DFT results

When solid Os(C9H5F3N3)2(CO)2 (C9H5F3N3 has SMILES FC(F)(F)c1cc(-c2ccccn2)[n-]n1) (molecular crystal, space group P2/c, 4 formula units per primitive cell, an ordered model of a disordered crystal) is calculated with r2SCAN-D4//rev-vdW-DF2 (remark: the same calculation in rev-vdW-DF2 missed its lab check on differences between like compounds), the static-lattice sublimation energy is 155.6 kJ mol⁻¹, the molar enthalpy of sublimation at T = 298 K is 150.8 kJ mol⁻¹ and the D4 dispersion contribution to the static sublimation energy is 93.2 kJ mol⁻¹.